Computed values

compound, method, interfacial work of separation [J m⁻²], minimum interfacial distance [Å], Φ(film) − Φ(substrate) [eV]
Pm3̄m PrHg(110) covered by Cmcm Pd₃S(001), r2SCAN+rVV10, 3.15, 2.75, 1.18